## H-covered Si(110) surface, apart from the reacting sites, reaction SiH2I2(g) → SiH2I* + I* (dissociative adsorption) at two bonded surface atoms (bare Si and bare Si), in-plane supercell area 1.25 nm²
HSE06-D3(BJ)//r2SCAN+rVV10 results
remark: not checked against measurements
adsorption energy before reaction (negative if bound): -0.93 eV
ΔE_rxn from the separated reactants to the product: -3.02 eV

## Co lattice-matched in-plane to an Ir(110) substrate
r2SCAN+rVV10 results
remark: this method missed its lab check on wetting; two layers have merged into one denser, buckled layer; the reference is hcp Co, though this method puts fcc lower
formation energy per atom of monolayer 3 relative to the unstrained bulk metal: -0.14 eV

## cubic GaP, substitutional Ti on the Ga site (Ti_Ga), q = +1, defect density 1×10²⁰ cm⁻³, RTA at 300 K, without phonon-carrier scattering
PBEsol (partly with r2SCAN force constants) + T-matrix and Boltzmann transport results
remark: the same calculation in r2SCAN missed its lab check on dopants that give free carriers; the defect's scattering is probably a little low; from a small supercell, whose images affect the defect strongly
50% accumulation frequency of the lattice thermal conductivity: 1.6 THz
MFP below which phonons contribute 50% of the lattice thermal conductivity: 430 nm

## acid dissociation [Ge(C6H4O2)(OH)2(H2O)] ⇌ [Ge(C6H4O2)(OH)3]⁻ + H⁺ in water, ligand, in any protonation state: catecholate
ωB97M-V/C-PCM//B3LYP-D4 with no outer waters and a literature proton hydration energy results
remark: the same calculation in ωB97M-V/SMD missed its lab check
pK_a at 25 °C: -0.5

## bond-breaking step that turns adsorbed CH3CH into adsorbed CH3C plus hydrogen adatom on Ni/Si-terminated NiSi(111)
RPBE//rev-vdW-DF2 results
E_a from the adsorbed reactant: 1.13 eV

## Sr (single atom) / free-standing 1L h-BN with one V_N, adsorbed from above
r2SCAN+rVV10 results
remark: this method missed its lab check
z − z_mid, with z_mid the mid-plane of the sheet: 2.48 Å

## tetragonal (P42/nmc) HfO2 with Ti on 9.38% of the cation sites, stress-free, one quasi-random Hf29Ti3O64 cell
r2SCAN+rVV10 results
remark: not checked against measurements; the tetragonal cell is distorted, and is tetragonal only on average; the cell is held, and may deform if free
mean optical dielectric constant: 4.85

## reaction Ru(Me-amd)(CO)* → Ru(CO)* + Me-amd* on Al-terminated RuAl(100), Me-amd: N,N'-dimethylacetamidinate
rev-vdW-DF2 results
transition-state Ru–N bond length for the bond being broken: 3.81 Å
imaginary frequency of the transition state (magnitude, rigid slab): 35 cm⁻¹
transition-state net Bader charge of the adsorbate: -2.66 e
change in forward activation energy on including zero-point energy: 0.00 eV

## hexagonal LaRh3 (space group No. 194), r²SCAN geometry
LAK results
product of bulk resistivity and electron mean free path for current along a, with constant mean free path: 12.4 ×10⁻¹⁶ Ω m²
c-axis ρ₀λ figure of merit in the constant-mean-free-path approximation: 14.8 ×10⁻¹⁶ Ω m²
resistivity-mean free path product ρλ in the constant-λ approximation (from the orientationally averaged conductivity): 13.1 ×10⁻¹⁶ Ω m²

## β-Si3N4(0001) with 6.0 NH2 and 6.0 NH per nm², Ru atom (in C8H8O2Ru; bonded to 6 C, and to N of the surface) of the adsorbed product of the step Ru(chd)(CO)3 → Ru(chd)(CO)2* + CO (chd = 1,3-cyclohexadiene), coverage 0.67 per nm²
r2SCAN+rVV10 results
remark: the product may have lower forms
shortest Ru-C bond distance: 1.87 Å
max. Ru-C bond distance: 2.23 Å
Ru–N(surf) bond length: 2.24 Å
height above the topmost non-hydrogen atom of the adsorbate-free surface: 2.2 Å

## gas-phase dissociative electron attachment e⁻ + OsMe4 → OsMe3⁻ + CH3
B2GP-PLYP-D3(BJ)//ωB97X-D3(BJ) results
remark: not checked against measurements
0 K thermochemical threshold energy: 2.12 eV

## Mg-doped wurtzite ZnO with Mg on 16.7% of cation sites, fully relaxed Zn40Mg8O48 supercell, one special quasi-random structure
DFT-LDA results
remark: the same calculation in r2SCAN+rVV10 missed its lab check
basal-plane high-frequency permittivity ε_∞,11, 3 ∥ c: 4.42
out-of-plane optical dielectric constant (parallel to c): 4.51

## wurtzite CoO(0001) with 5.7 bridging OH per nm² (a model of cobalt's native oxide), HfCl4 adsorbed, 1.40 nm² cell
r2SCAN+rVV10 results
remark: not checked against measurements; includes a rearrangement of the surface
adsorption energy of the intact molecule, negative when bound: -3.05 eV

## α-PbO2 phase of TiO2 with 4 silicon in place of titanium per 8 formula units, SG P1, 1 SQS cell, unstressed
HSE06 on r2SCAN+rVV10 geometries results
remark: not checked against measurements; the α-PbO2-type cell's phonons weren't tested
theoretical band gap E_g: 3.98 eV

## hydroxylated monoclinic ZrO2(-111), with 4.5 bridging OH per nm², Si atom (bonded to N and 3 C; one of 2 alike) of intact adsorbed SiMe3(NHSiMe3), coverage 0.75 per nm²
r2SCAN ΔSCF on r2SCAN+rVV10 geometries results
remark: not checked against measurements; a bond of the surface opens
core-level Si 2p3/2 binding-energy shift (relative to Si bonded to N and 3 C in gaseous SiMe3(NHSiMe3)): -0.29 eV
initial-state part of the Si 2p3/2 shift (relative to Si bonded to N and 3 C in gaseous SiMe3(NHSiMe3)): 0.80 eV
final-state (screening) part of the Si 2p3/2 shift (relative to Si bonded to N and 3 C in gaseous SiMe3(NHSiMe3)): -1.09 eV

## bromellite (BeO), substitutional B on the O site (B_O)
r2SCAN meta-GGA results
remark: this charge state isn't settled
B–Be nearest-neighbour bond length for charge -1: 1.76 Å
B off-site displacement, q = -1: 0.03 Å
B–Be nearest-neighbour bond length for charge -2: 1.72 Å
B off-site displacement, q = -2: 0.07 Å
B–Be nearest-neighbour bond length for charge -3: 1.69 Å
B off-site displacement, q = -3: 0.22 Å